At the r2SCAN level, hexagonal CoIn intermetallic in P6/mmm shows a mean atomic volume of 17.8 Å³ per atom.

According to r2SCAN, Ba2AgZn2 in C2/m has a mean atomic volume of 31.6 Å³ per atom.

According to r2SCAN+rVV10, orthorhombic Cs2NiTe2 (cesium nickel telluride) in Immm has a mean atomic volume of 36.1 Å³ per atom.

At the r2SCAN level, tetragonal Ca2Ir intermetallic in I4/mcm shows a mean atomic volume of 25.1 Å³ per atom.

At the r2SCAN level, trigonal Ag7Au2 intermetallic in P-31m shows a mean atomic volume of 17.3 Å³ per atom.

At the r2SCAN level, Ba2PtAu3Sn4 in P-4m2 shows a mean atomic volume of 25.9 Å³ per atom.

At the r2SCAN level, monoclinic Zr5Zn intermetallic in C2/m shows a mean atomic volume of 21.4 Å³ per atom.

At the r2SCAN level, tetragonal La2AuGaAl6 intermetallic in P4mm shows a mean atomic volume of 20.8 Å³ per atom.